Computed values

r2SCAN+rVV10 run on clean m-ZrO2(-111), top Zr atom (originally bonded to 6 O) carrying 4 acac (the surface has 4 H on its O atoms), surface unit cell of 1.33 nm² (remark: a state may be metastable; crowded by its periodic images) finished: atomic charge of Zr from Bader analysis = 2.72 e, total Bader charge of the ligands = -2.98 e, displacement of the Zr atom toward the vacuum = 2.05 Å, shortest zirconium–surface bond length = 1.94 Å, number of remaining Zr–surface bonds = 2
r2SCAN+rVV10 run on β-ZrF4(100) with one added ZrF4 unit, added Zr atom (originally bonded to 6 F) carrying 3 C2H5 (the surface has 3 F fewer), surface unit cell of 1.54 nm² finished: atomic charge of Zr from Bader analysis = 2.24 e, total Bader charge of the ligands = -1.37 e, displacement of the Zr atom toward the vacuum = 0.92 Å, shortest zirconium–surface bond length = 2.20 Å, number of remaining Zr–surface bonds = 2